Computed values

According to hybrid DFT (HSE06), substitutional Pt adjacent to substitutional Sb (PtSi–SbSi) in diamond cubic Si (charge 0, spin 1/2, about Cs symmetry, nucleus: Sb with 3 Si at 2.52 to 2.53 Å and 1 Pt at 2.55 Å, part of the defect, 2.55 Å from the atom with the most spin) (remark: the isotropic part lacks core polarization) has an antimony-121 hyperfine interaction tensor eigenvalue of least magnitude of -82.0 MHz, a principal component of the ¹²¹Sb hyperfine A tensor with the middle absolute value of -85.9 MHz and an antimony-121 hyperfine interaction principal value of greatest magnitude of -90.6 MHz.